Calculated properties

Formula	Case	Method	Remark	Reaction threshold energy from thermochemistry at 0 K [eV]
gas-phase dissociative ionization e⁻ + InMe(NHMe) → InMe + NHMe⁺ (rearranged) + 2 e⁻	-	PBE0-D3(BJ)//ωB97X-D3(BJ)	not checked against measurements	7.38
reaction SiFBrI(g) + e⁻ → SiFI⁻(g) + Br(g)	-	CCSD(T)//ωB97X-D3(BJ)	not checked against measurements	0.93
gas-phase dissociative ionization e⁻ + Me-amd → CH3NCNCH3⁺ + CH3 + 2 e⁻	parent molecule: the neutral radical of the N,N'-dimethylacetamidinato ligand	ωB97M-V//ωB97X-D3(BJ)	not checked against measurements	9.81
gas-phase ion-pair formation e⁻ + Y(iPr-fmd)2 → Y(iPr-fmd)⁺ + iPr-fmd⁻ + e⁻	iPr-fmd: N,N'-diisopropylformamidinato	ωB97M-V//ωB97X-D3(BJ)	not checked against measurements	7.65